{"compound": "an extra Sb atom in amorphous Si3N4", "system": "charge -1, Fermi level at mid-gap, mean over cells' lowest sites", "method": "DD-PBE0 on r²SCAN geometries", "remark": "not checked against measurements; a learned potential made the glass; the guest binds to a flaw of the glass in some cells", "E_sol vs. isolated Sb atom [eV]": 1.33}
{"compound": "Mo–F bond scission of MoF* to Mo* + F* over the Si termination of Mo3Si(110)", "method": "harmonic transition-state theory on optB88-vdW//rev-vdW-DF2", "remark": "the same calculation in rev-vdW-DF2 missed its lab check on barriers; the saddle has no imaginary mode on a rigid slab; an earlier saddle may be higher", "lg(k_fwd/s⁻¹) at 200 °C": 1.1, "lg(k_fwd/s⁻¹) at 300 °C": 3.0, "lg(k_fwd/s⁻¹) at 400 °C": 4.3, "log10(k_rev/s⁻¹) at 300 °C, per site at unit coverages": 7.3}
{"compound": "gas-phase dissociative electron attachment e⁻ + Zr(CF3)(OMe)3 → Zr(OMe)3⁻ + CF3", "method": "PBE0-D3(BJ)//ωB97X-D3(BJ)", "remark": "not checked against measurements", "reaction threshold energy from thermochemistry at 0 K [eV]": 2.87}
{"compound": "splitting of adsorbed PF3 into adsorbed PF2 and one fluorine adatom on the silicon-terminated (10-11) plane of hexagonal MoSi2", "method": "harmonic transition-state theory on RPBE//rev-vdW-DF2", "lg(k_fwd/s⁻¹) at 200 °C": 7.6, "lg(k_fwd/s⁻¹) at 300 °C": 8.4, "lg(k_fwd/s⁻¹) at 400 °C": 9.1, "reactive sticking coefficient at 300 °C (log10)": -5.7}
{"compound": "an O vacancy near the interface of amorphous HfO2 on amorphous In3GaZn2O8", "system": "2.9 Å into the amorphous In3GaZn2O8 from interface 1", "method": "HSE06", "remark": "one site in one model; one charge is only metastable; the glass itself may hold the carrier; this method missed its lab check", "thermodynamic charge-state transition energy (+1/0) measured from the valence band top of amorphous In3GaZn2O8 [eV]": 2.33}
{"compound": "amorphous InGaZnO_x (In/Ga/Zn molar ratio 1/3/2)", "system": "O atom (bonded to 2 Ga and 1 Zn; 2.78 Å from the defect) at an O vacancy (charge 0; the missing O was bonded to 3 Ga; nearest metals Ga at 1.4 Å, Ga at 1.6 Å, Ga at 3.3 Å, Zn at 3.3 Å and Zn at 3.3 Å)", "method": "r²SCAN", "remark": "such values missed their lab check; a learned potential made the glass; the sign means little, as η is near 1", "¹⁷O QCC (C_Q) [MHz]": 4.72, "asymmetry parameter η of the electric field gradient tensor": 0.94}
{"compound": "initially bare Ge(100), with buckled dimers (p(2×2)), after adsorbing 12.5 O per nm²", "system": "1.28 nm² cell", "method": "r²SCAN+rVV10", "remark": "a rebuilt layer, which a real surface needn't reach", "mean Bader charge before modification of surface Ge bonded to 2 O of the added atoms [e]": -0.01, "post-modification mean Bader charge of surface Ge bound to 2 added O [e]": 1.27, "dbb(Ge–Ge), mean over intact back bonds, before modification, surface Ge bonded to 2 added O [Å]": 2.488, "post-modification average Ge–Ge back-bond distance (unbroken bonds) at surface Ge sites with 2 added O [Å]": 2.445}
{"compound": "TaCl* + H* → Ta* + HCl* step on the Si-terminated (10-12) facet of TaSi2", "method": "RPBE//rev-vdW-DF2", "remark": "this method puts whole depositions too far uphill", "ΔE of reaction with adsorbates at infinite separation [eV]": 2.60}